transition-state theory on optB88-vdW//r2SCAN+rVV10 run on amorphous HfO₂ with 6.7×10¹⁴ OH/cm², reaction HfCl4 → HfCl3* + Cl* at a full inhibitor layer of imidazole (bound by imidazole + OH* → C3H3N2* + H2O; 3.3 per nm²), lateral cell area 1.19 nm², under 10 Pa of gas (remark: not checked against measurements; from a constrained structure, not a true saddle; one patch of a glass that a learned potential made; with estimated vibrations) finished: log10(k/s⁻¹) from the adsorbed state at 250 °C = 4.3
transition-state theory on optB88-vdW//r2SCAN+rVV10 run on clean (0001) surface of ruthenium, HfCl4 adsorbed on a full inhibitor layer of butyltrihydroxysilane (bound by Si(nBu)(OH)3 → SiC4H11O3* + ½ H2; 5.1 per nm²), 1.57 nm² supercell (remark: not checked against measurements; with estimated vibrations) finished: log10 of the rate constant for non-dissociative desorption in s⁻¹ at 150 °C = 12.0, log10 of the rate constant for non-dissociative desorption in s⁻¹ at 250 °C = 12.9